Compound	Symmetry	System	Method	Remark	Axial hyperfine parameter b of ⁹¹Zr (defined by A∥ = a + 2b) [MHz]
monoclinic ZrO2	P21/c	Sc on Zr's site next to Y on Zr's site, charge -1, spin 1/2, about C1 symmetry, nucleus: Zr with 7 O at 2.06 to 2.29 Å, 4.88 Å from the atom with the most spin	PBEsol on HSE06 geometries	this charge is never the stable one; the isotropic part lacks core polarization	-0.67